Calculated properties

Q: What does PBEsol give for a Nb_Sc center in tetragonal CaScSn6 in P4/mmm (1/4 substitution)?
A: The substitution energy is 2.5 eV.